Crystal & Space group & Case & Theory & Remark & Result & expt. \\
\hline
ordered In$_{0.5}$Ga$_{0.5}$S$_{0.5}$Se$_{0.5}$ & - & 2D sheet, both in-plane lattice constants changed by -1.5% & DFT-PBEsol & - & lowest optical phonon at the zone centre (negative if imaginary) 51.34 cm⁻¹ & - \\
SiGe2C & P-4m2 & +0.5% uniaxial strain along [100] & DFT-PBE & - & lowest optical phonon at the zone centre (negative if imaginary) 125.7 cm⁻¹ & - \\
TaNi$_2$ & I4/mmm, no. 139 & - & DFT-PBE & - & lowest optical phonon at the zone centre (negative if imaginary) 168.0 cm⁻¹ & - \\
epsilon-titanium(II) hydride & - & (001) in-plane biaxial strain of -1.6% & PET-OMAD-S (machine-learned potential) & - & lowest optical phonon at the zone centre (negative if imaginary) 1177 cm⁻¹ & - \\
ordered Ga$_{0.875}$Al$_{0.125}$As & P$\bar{4}$m2, no. 115 & - & DFT-PBEsol & - & lowest optical phonon at the zone centre (negative if imaginary) 42.13 cm⁻¹ & - \\
CdHgTe2 & P3m1 & +1% uniaxial strain along [11-20] & Stillinger-Weber (force field) & - & lowest optical phonon at the zone centre (negative if imaginary) 45.17 cm⁻¹ & - \\
cubic antiperovskite Ca$_3$PbO & - & uniaxial strain ε = -1% along [110] & MACE-MPA-0 (machine-learned potential) & - & lowest optical phonon at the zone centre (negative if imaginary) 81.37 cm⁻¹ & - \\
Pd$_2$InGe & Pmn2$_1$, no. 31 & - & PET-OMAD-S (machine-learned potential) & - & lowest optical phonon at the zone centre (negative if imaginary) 68.63 cm⁻¹ & - \\
ZnSnO$_3$ (zinc tin trioxide) & R32, no. 155 & - & SevenNet-l3i5 (machine-learned potential) & - & lowest optical phonon at the zone centre (negative if imaginary) 80.25 cm⁻¹ & - \\
HfSiC$_2$ & R3m, no. 160 & - & DFT-r2SCAN & - & lowest optical phonon at the zone centre (negative if imaginary) 140.8 cm⁻¹; mean electronic relative permittivity 10.53; long-wavelength refractive index (mean over directions) 3.245 & - \\
Ta$_2$V$_3$CN$_4$ & Amm2, no. 38 & - & PET-OMat-S (machine-learned potential) & - & lowest optical phonon at the zone centre (negative if imaginary) 117.1 cm⁻¹ & - \\
2H-zinc monosulfide & - & (0001) in-plane biaxial strain of -1.5% & DFT-PBE & - & lowest optical phonon at the zone centre (negative if imaginary) 69.84 cm⁻¹; mean electronic relative permittivity 5.850 & unstrained ZnS (phase not stated): electronic permittivity = 5.1 (square of refractive index) \\
ScGaO$_3$ & Pm$\bar{3}$m, no. 221 & - & DFT-PBEsol & - & lowest optical phonon at the zone centre (negative if imaginary) -298.1 cm⁻¹; mean electronic relative permittivity 7.134; long-wavelength refractive index (mean over directions) 2.671; birefringence (extraordinary less ordinary index) 0.000 & - \\
In2GaSb3 & Imm2 & +3.6% uniaxial strain along [100] & DFT-r2SCAN & doubtful: differences from other cells or methods may come from unequal k-meshes, smearings or other settings & lowest optical phonon at the zone centre (negative if imaginary) 44.54 cm⁻¹ & - \\
BiSbSe3 & R3m & - & PBE+D3 & - & lowest optical phonon at the zone centre (negative if imaginary) 48.70 cm⁻¹ & - \\
2H-tungsten(IV) selenide & - & (0001) in-plane biaxial strain of -2.4% & optB88-vdW & - & lowest optical phonon at the zone centre (negative if imaginary) 22.22 cm⁻¹ & - \\